First-principles data

Task: estimate the PBEsol ΔSCF on r2SCAN+rVV10 geometries result for a surface Ta atom (bonded to 5 N, and to C of the adsorbate; 0.6 Å below the adsorbate-free surface's top heavy atom; one of 3 alike) beside intact adsorbed hexafluorobutadiene on TaN(100) (cubic, clean, distorted) (surface coverage 0.65 nm⁻²) (remark: its lab check passed, but had no case like this; the thin slab distorts; the surface is metastable, as it has a lower form; the slab is probably too thin, so it may be 0.4 eV off; at best metastable, as a reacted form is lower).
Answer: Ta 4f7/2 BE shift from the substrate signal -0.34 eV